DFT results

a-SiO2 slab carrying 1.4 free OH per nm² of surface, etch step (*O)3Si(OH) + HF(g) → (*O)3SiF + H2O(g) (HF replacing OH), Si site with initial Si-O bond lengths of 1.62, 1.63, 1.65 and 1.66 Å, cleavage of the 1.62 Å bond, 1.45 nm² surface cell by rev-vdW-DF2//r²SCAN+rVV10 (remark: not checked against measurements; one patch of a glass that a learned potential made; one site of one small amorphous model; the surface is metastable, as it has a lower form) => reactant adsorption energy (negative if bound) -0.43 eV, energy of the separated products relative to the separated reactants -0.36 eV, reaction energy from separated reactants to adsorbed products -0.45 eV, desorption energy of the gas-phase product 0.09 eV
bixbyite In2O3(111) with a bridging hydroxyl coverage of 3.4 OH/nm², reaction O-H* + HfCl4 → O-HfCl3* + HCl (first ligand exchange), slab model with a 1.78 nm² lateral cell by r²SCAN+rVV10 (remark: not checked against measurements) => adsorption energy before reaction (negative if bound) -2.72 eV, E_rxn at the most stable site found (separated products vs. separated reactants) -1.21 eV
clean 2×1-reconstructed Si(001) surface containing rebonded SB steps, reaction Si2H6(g) → Si2H5* + H* (dissociative adsorption) at the two atoms of the upper terrace's last dimer (bare Si and bare Si), slab model with a 4.73 nm² lateral cell by r²SCAN+rVV10 (remark: not checked against measurements; the steps were kept buckled, though a level form with spins is lower in some methods) => adsorption energy before reaction (negative if bound) -0.63 eV, ΔE_rxn from the separated reactants to the product -2.34 eV
Ge(100)-(2×1) surface with every surface dimer terminated by one Cl per atom, etch step (*Ge)2GeCl2 + Cl(g) → (*Ge)GeCl3 + *Ge• (Cl• breaking the Ge-Ge back bond; once the site has reacted with 1 Cl2), periodic surface cell, 1.28 nm² in area by HSE06-D3(BJ)//r²SCAN+rVV10 with a ωB97M-V cluster correction (remark: not checked against measurements; includes the strain of a crowded layer; without the halogen atom's spin-orbit coupling) => adsorption energy before reaction (negative if bound) -0.24 eV
otherwise hydrogen-terminated Ge(001) 2x1 surface, reaction SiH2Cl2(g) → SiH2Cl* + Cl* (dissociative adsorption; SiH2Cl goes to the Ge atom and Cl to the Si atom) at the two atoms of one dimer (bare Ge and bare Si), slab model with a 2.56 nm² lateral cell by rev-vdW-DF2//r²SCAN+rVV10 (remark: not checked against measurements) => adsorption energy before reaction (negative if bound) -0.35 eV, ΔE_rxn from the separated reactants to the product -1.71 eV
H-covered GaN(000-1) surface, reaction Mg(C5H5)2(g) + H* → MgC5H5* + C5H6(g) (exchange with a surface group; the molecule's C atom bonds to the surface group's H atom, and the rest of the molecule stays on the surface) at a surface N atom, H adatoms at 0.75 per surface atom, 1.05 nm² cell by r²SCAN+rVV10 (remark: not checked against measurements) => adsorption energy before reaction (negative if bound) -0.86 eV, overall reaction energy, from separated reactants to separated products 0.07 eV, reaction energy from separated reactants to adsorbed products, before desorption 0.36 eV
pristine (101) facet of anatase TiO2, etch step PF3(g) → F (on 1 Ti) + PF2 (on 1 O and 1 Ti) (PF3 breaking its P-F bond), simulation box with 1.16 nm² in-plane area by rev-vdW-DF2//r²SCAN+rVV10 (remark: not checked against measurements) => reactant adsorption energy (negative if bound) -0.40 eV, reaction energy ΔE_r (product relative to isolated reactants) -0.99 eV
pristine (0001) facet of α-Al2O3, etch step CH2F2(g) → CH2F (on 1 O) + F (on 1 Al) (CH2F2 breaking its C-F bond), simulation box with 1.37 nm² in-plane area by rev-vdW-DF2//r²SCAN+rVV10 (remark: not checked against measurements) => reactant adsorption energy (negative if bound) -0.80 eV, reaction energy ΔE_r (product relative to isolated reactants) -1.92 eV
F/NH-terminated β-Si3N4(0001) (6.0 F/nm², 6.0 NH/nm²), ligand transfer F* + BCl3 → Cl* + BFCl2, which hands Cl to a top Si atom (originally bonded to 3 N and 1 F), periodic surface cell, 1.50 nm² in area by RPBE//r²SCAN+rVV10 (remark: not checked against measurements) => adsorption energy before reaction (negative if bound) 0.21 eV, net reaction energy including product desorption, relative to the separated reactants 0.16 eV, reaction energy from the separated reactants to the adsorbed products, before desorption 0.42 eV, E_des of the gaseous product -0.26 eV
Mo(110) clean surface, reaction MoF6 → MoF5* + F* (dissociative adsorption), slab model with a 1.12 nm² lateral cell by r²SCAN+rVV10 (remark: not checked against measurements) => adsorption energy before reaction (negative if bound) -3.39 eV
amorphous HfO2 with 6.7 F/nm², ligand transfer F* + Zn(CH3)2 → CH3* + ZnF(CH3), which hands CH3 to a top Hf atom (originally bonded to 5 F and 1 O), periodic surface cell, 1.19 nm² in area by rev-vdW-DF2//r²SCAN+rVV10 (remark: not checked against measurements; one patch of a glass that a learned potential made; the surface is metastable, as it has a lower form) => adsorption energy before reaction (negative if bound) -0.64 eV, net reaction energy including product desorption, relative to the separated reactants 1.14 eV, reaction energy from the separated reactants to the adsorbed products, before desorption 0.31 eV, E_des of the gaseous product 0.82 eV
otherwise H-covered 4H-SiC(000-1) with bilayer steps, reaction N2(g) → N2* (addition to dangling bonds; one N atom bonds to each site) at two neighbouring atoms of a step's edge (bare Si and bare Si), 2.62 nm² cell by RPBE//r²SCAN+rVV10 (remark: not checked against measurements; a structure isn't fully relaxed; its electronic state is in doubt) => adsorption energy before reaction (negative if bound) 0.04 eV, ΔE_rxn from the separated reactants to the product -0.03 eV